Computed values

Q: What does LAK on r2SCAN geometries give for an O atom (bonded to 1 Ga and 2 Zn; 2.79 Å from the defect) at interstitial H (charge -1; as H on metal; nearest metals Ga at 1.6 Å, Zn at 2.4 Å, Ga at 3.3 Å, Zn at 3.4 Å and Zn at 3.5 Å) in reduced-density amorphous InGaZnO₄ (ρ = 4.75 g cm⁻³) (remark: such values missed their lab check; a learned potential made the glass; usually not the lowest form at this charge)?
A: The ¹⁷O QCC (C_Q) is 3.73 MHz.